Q: What does r²SCAN give for an O atom (of a hydroxyl; neighbours Ga at 1.98 Å (which has 5 O), In at 2.16 Å (6 O), In at 2.51 Å (7 O); H at 1.002 Å; 1.0 Å from the defect) at interstitial H (charge +1; as a hydroxyl; nearest metals Ga at 2.3 Å, Ga at 2.4 Å, In at 2.5 Å, Ga at 3.0 Å and In at 3.0 Å) in amorphous ternary oxide containing indium and gallium in a mole ratio of 1 to 2 (remark: not checked against measurements; a learned potential made the glass; without the cell's charged background, about 0.2 eV higher per unit of positive charge; with the core hole its sign may differ)?
A: The initial-state O 1s core-level binding energy shift relative to the O average in the defect-free film is 0.40 eV and the initial-state O 1s core-level binding energy shift relative to the same atom in the defect-free structure is 1.20 eV.

Task: estimate the r²SCAN result for an O atom (bonded to 2 In and 1 Ga; 3.02 Å from the defect) at interstitial H (charge -1; as H on metal; nearest metals Ga at 1.7 Å, In at 2.1 Å, Zn at 3.5 Å, Ga at 3.6 Å and Ga at 3.8 Å) in amorphous InGaZnO_x (In/Ga/Zn molar ratio 1/2/1) (remark: not checked against measurements; a learned potential made the glass; usually not the lowest form at this charge; includes a lasting rearrangement of the glass; without the cell's charged background, about 0.2 eV higher per unit of positive charge; with the core hole its sign may differ).
Answer: initial-state O 1s core-level binding energy shift relative to the O average in the defect-free film -0.40 eV and initial-state O 1s core-level binding energy shift relative to the same atom in the defect-free structure 0.21 eV

Q: What does r²SCAN give for an O atom (bonded to 2 In and 1 Ga; to 2 In and 2 Ga without the defect; 1.67 Å from the defect) at interstitial H (charge -1; as a hydroxyl; nearest metals Ga at 2.4 Å, In at 2.5 Å, In at 2.6 Å, In at 2.6 Å and In at 2.9 Å) in amorphous ternary oxide containing indium and gallium in a mole ratio of 2 to 1 (remark: not checked against measurements; a learned potential made the glass; it may ionize in a larger cell; metals trap two of the electrons, and in HSE06 such forms are almost never as stable as charge +1; without the cell's charged background, about 0.2 eV higher per unit of positive charge; with the core hole its sign may differ)?
A: The initial-state O 1s core-level binding energy shift relative to the O average in the defect-free film is 0.30 eV and the initial-state O 1s core-level binding energy shift relative to the same atom in the defect-free structure is 0.03 eV.

Q: What does r²SCAN give for an O atom (bonded to 1 In and 2 Ga; 2.76 Å from the defect) at an O vacancy (charge 0; the missing O was bonded to 1 In and 2 Ga; nearest metals Ga at 1.4 Å, In at 1.7 Å, Ga at 2.6 Å, Ga at 3.5 Å and Ga at 3.5 Å) in amorphous ternary oxide containing indium and gallium in a mole ratio of 1 to 5 (remark: not checked against measurements; a learned potential made the glass; includes a lasting rearrangement of the glass; with the core hole its sign may differ)?
A: The initial-state O 1s core-level binding energy shift relative to the O average in the defect-free film is -0.10 eV and the initial-state O 1s core-level binding energy shift relative to the same atom in the defect-free structure is 0.10 eV.

Q: What does r²SCAN give for an O atom (bonded to 2 In and 1 Zn; to 1 In, 1 Ga and 1 Zn without the defect; 2.72 Å from the defect) at an O vacancy holding two H (charge 0; as two H on metals; the missing O was bonded to 2 In and 2 Ga; nearest metals Ga at 1.6 Å, Ga at 1.9 Å, In at 2.9 Å, In at 3.4 Å and In at 3.5 Å) in amorphous InGaZnO_x (In/Ga/Zn molar ratio 3/2/1) (remark: not checked against measurements; a learned potential made the glass; includes a lasting rearrangement of the glass; with the core hole its sign may differ)?
A: The initial-state O 1s core-level binding energy shift relative to the O average in the defect-free film is -0.39 eV and the initial-state O 1s core-level binding energy shift relative to the same atom in the defect-free structure is -0.19 eV.

Task: estimate the r²SCAN result for an O atom (bonded to 2 In, 1 Ga and 1 Zn; 2.86 Å from the defect) at an O vacancy (charge 0; the missing O was bonded to 2 Ga and 1 Zn; nearest metals Ga at 1.5 Å, Ga at 1.6 Å, Zn at 2.2 Å, Zn at 3.6 Å and Zn at 3.6 Å) in amorphous InGaZnO_x (In/Ga/Zn molar ratio 1/4/1) (remark: not checked against measurements; a learned potential made the glass; with the core hole its sign may differ).
Answer: initial-state O 1s core-level binding energy shift relative to the O average in the defect-free film 0.29 eV and initial-state O 1s core-level binding energy shift relative to the same atom in the defect-free structure 0.04 eV

Task: estimate the r²SCAN result for an O atom (bonded to 4 Zn; 3.85 Å from the defect) at interstitial H (charge -1; as a hydroxyl; nearest metals Zn at 2.2 Å, Zn at 2.4 Å, Zn at 2.5 Å, Zn at 2.5 Å and Zn at 2.6 Å) in amorphous ternary oxide containing indium and zinc in a mole ratio of 1 to 2 (remark: not checked against measurements; a learned potential made the glass; it may ionize in a larger cell; metals trap two of the electrons, and in HSE06 such forms are almost never as stable as charge +1; includes a lasting rearrangement of the glass; without the cell's charged background, about 0.2 eV higher per unit of positive charge; with the core hole its sign may differ).
Answer: initial-state O 1s core-level binding energy shift relative to the O average in the defect-free film 0.35 eV and initial-state O 1s core-level binding energy shift relative to the same atom in the defect-free structure 0.07 eV

Q: What does r²SCAN give for an O atom (bonded to 1 Ga and 2 Zn; 2.55 Å from the defect) at an O vacancy holding one H (charge -1; as H on metal; the missing O was bonded to 3 Ga; nearest metals Ga at 1.5 Å, Ga at 1.9 Å, Ga at 2.0 Å, Zn at 2.5 Å and Zn at 3.4 Å) in amorphous ternary oxide containing gallium and zinc in a mole ratio of 1 to 2 (remark: not checked against measurements; a learned potential made the glass; it may ionize in a larger cell; metals trap two of the electrons, and in HSE06 such forms are almost never as stable as charge +1; without the cell's charged background, about 0.2 eV higher per unit of positive charge; with the core hole its sign may differ)?
A: The initial-state O 1s core-level binding energy shift relative to the O average in the defect-free film is -0.70 eV and the initial-state O 1s core-level binding energy shift relative to the same atom in the defect-free structure is -0.20 eV.